DFT results

1. m-HfO2(010) with TiN(001) top and bottom electrodes and 3.7 additional O atoms per nm², Ti atom (bonded to 5 N at 1.94 to 2.15 Å; 2.3 Å from the defect's centre; in the electrode's outer plane) at an O vacancy (2.0 Å into the monoclinic HfO2(010) from the electrode's outer plane) in a stack: LAK ΔSCF on r2SCAN geometries (remark: atoms' shifts narrowly missed their lab check; one small model of the interface; a lower structure may be missing) core-level Ti 2p binding-energy shift (relative to the same atom without the defect) -0.62 eV